| Crystal | System | Functional | Remark | Result |
|---|---|---|---|---|
| the reaction Si2H6* → 2 SiH3* on Si-terminated C54-TiSi2(111) precovered with 3.9 (Cp) per nm² | 1.82 nm² cell | rev-vdW-DF2 | this method missed its lab check on clean surfaces' barriers; the layer has a lower arrangement that the search missed | E_a from the adsorbed reactant 1.25 eV; transition-state energy referenced to the vapour-phase reactant 0.90 eV |
| CH₃C(O)CHC(CH₂)O* → CH₃CCHC(CH₂)O* + O* on the Ni/Si-terminated NiSi(010) surface (lattice parameters b < a < c) | - | optB88-vdW//rev-vdW-DF2 | the same calculation in rev-vdW-DF2 missed its lab check | E_a from the adsorbed reactant 1.25 eV |
| CHCHCH(ads) → C₂H₂(ads) + CH(ads) on Rh(100) | - | RPBE//rev-vdW-DF2 | - | E_a from the adsorbed reactant 0.97 eV |
| reaction Hf(CH3)(Cp)* → Hf(Cp)* + CH3* on Hf/N-terminated HfN(100) | - | optB88-vdW//rev-vdW-DF2 | the same calculation in rev-vdW-DF2 missed its lab check | E_a from the adsorbed reactant 1.21 eV |
| the reaction (CH3)3CNH2* → CH3C(CH2)(CH3)NH2* + H* on Ru(0001) precovered with 2.0 CH2CHCHCH2 per nm² | 1.02 nm² cell | rev-vdW-DF2 | this method missed its lab check on clean surfaces' barriers | E_a from the adsorbed reactant 0.76 eV; E_TS(covered) − E_TS(clean), both relative to the gas phase 0.56 eV |
| Cl elimination from adsorbed SiH₂Cl₂ to adsorbed SiH₂Cl on Si-terminated CoSi₂(111) already carrying 9.0 Cl/nm² | cell cross-section 1.12 nm^2 | optB88-vdW//rev-vdW-DF2 | the same calculation in rev-vdW-DF2 missed its lab check on clean surfaces' barriers; the surface itself rearranges; the barrier may be too high, as the path starts above the reactants' lowest state; may include a further rebuilding of the surface | E_a from the adsorbed reactant 3.63 eV |
| the reaction CH2CNH* → CH2CN* + H* on Al-terminated NiAl(100) | - | optB88-vdW//rev-vdW-DF2 | the same calculation in rev-vdW-DF2 missed its lab check | E_a from the adsorbed reactant 1.32 eV; transition-state energy referenced to the vapour-phase reactant -2.14 eV |
| reaction Ir(EtCp)(chd)* → Ir(cyclo[CH2CHCHCHCHCH])(EtCp)* + H* on Ir(211) precovered with 7.7 CO per nm² | 1.82 nm² cell, chd: 1,3-cyclohexadiene | optB88-vdW//rev-vdW-DF2 | the same calculation in rev-vdW-DF2 missed its lab check on clean surfaces' barriers; an adsorbate's ring lies on the surface, and has nearly left its metal | E_a from the adsorbed reactant 0.56 eV |
| reaction AlH2(Me-amd)* → AlH2* + Me-amd* on Al/Cu-terminated θ-CuAl2(101) | Me-amd: N,N'-dimethylacetamidinate | RPBE//rev-vdW-DF2 | - | E_a from the adsorbed reactant 0.31 eV; transition-state energy referenced to the vapour-phase reactant 0.07 eV |
| splitting of AlH₃(N(CH₃)₃)* into AlH₃* and N(CH₃)₃* on the Mo(110) surface precovered with 10.7 O per nm² | cell cross-section 1.12 nm^2 | r²SCAN+rVV10//rev-vdW-DF2 | the same calculation in rev-vdW-DF2 missed its lab check on clean surfaces' barriers; the layer rearranges into a higher form than its reference, and a lower one may exist; an adsorbed state may be short-lived; it may split as it lands; the layer has a lower arrangement that the search missed; only an estimate, as no saddle converged; further bonds break past the saddle | E_a from the adsorbed reactant 1.41 eV |